* Sc₃HfZr₂Ni₆ [C2/m]: DFT-HSE06 (remark: doubtful: the cell and its end members may not have kept one structure) E_mix (ref. ScZrNi₂ and ScHfNi₂, both P4/mmm) -9.750 meV/atom